First-principles data

Task: estimate the r2SCAN result for Sc2WFeOs4B2 [P4/mbm] (remark: the magnetic order is undecided).
Answer: largest atomic moment 2.11 μB, magnetisation 0.00 T, size of the spin polarisation at Fermi level 0.00 % and lead of parallel spins over the best other order -1 meV per magnetic atom

Q: What does r²SCAN+U give for the (0001) surface of LiCr2Re2F15 [P6322] (remark: may be polar)?
A: The surface energy is 0.7 J/m2.

Q: What does r²SCAN+rVV10 give for SrBi5O9 [P1]?
A: The formation energy is -1.5 eV/atom.

Task: estimate the r2SCAN result for the (01-18) surface of YScO2 [R-3m].
Answer: surface energy 0.9 J/m2

Q: What does HSE06 give for BiTiOsO6 [R3]?
A: The volume is 13 Å³/atom.

Task: estimate the r²SCAN+rVV10 result for Ca2Bi2SiO4(PO4)2 [P1].
Answer: bulk modulus 51 GPa

Task: estimate the r2SCAN result for Ti2BC [Pmma].
Answer: magnetic moment 0.0 μB/atom

Q: What does r²SCAN+DMFT at 600 K with a fixed double counting give for LuTi3Nb2Mn12 [P-62m] (double counting: fixed, bands: r2scan, kelvin: 600)?
A: The magnetic ions' share of the states at the poorer edge of the gap by DMFT, taken as 0 if there is no gap or a wide band sets it is 0.00 %.

Task: estimate the r2SCAN result for Cs3LiAg2Bi2 [C2/m].
Answer: density 5.43 g/cm³, energy above competing phases 11 meV/atom and cohesive energy 2.17 eV/atom

Q: What does r²SCAN+rVV10 give for LiMnSb [P4/nmm]?
A: The formation energy is -0.5 eV/atom.

Q: What does r2SCAN give for Tm3ScV4Ge4 [P4mm]?
A: The density is 7.55 g/cm³, the energy above competing phases is 4 meV/atom and the states at Fermi level is 0.34 per eV per atom.

Q: What does r2SCAN give for corundum-type Tm2S3?
A: The formation energy is -2.4 eV/atom.

Task: estimate the r2SCAN result for K6Sr2Ti3Ru4TeO24 [R-3m].
Answer: shear modulus 110 GPa and Young's modulus 272 GPa

Q: What does r²SCAN+rVV10 give for PtO(NO3)2 [I-4]?
A: The formation energy is -0.3 eV/atom.

Q: What does r²SCAN+U give for Sc3MoO6 [R-3]?
A: The shear modulus is 75 GPa and the Young's modulus is 197 GPa.

Q: What does r2SCAN give for Co3B7O13Br [Cc]?
A: The shear modulus is 98 GPa and the Young's modulus is 241 GPa.